Task: estimate the r²SCAN+rVV10 result for the etch step (*N)2(*NH)ZrF + HF(g) → (*N)2ZrF2···*NH2 (HF adding across the Zr-N back bond (to *NH); Zr in place of the reacting Si atom; the site also has a dative bond to *NH) on β-Si3N4(0001) with a mixed termination of 6.0 NH2 nm⁻² and 6.0 NH nm⁻² (A_cell = 1.50 nm²).
Answer: Zr-F distance at the transition state (a bond that the reaction forms) 2.76 Å, N-H distance at the transition state (a bond that the reaction forms) 2.08 Å and scissile F–H bond length in the transition structure 0.94 Å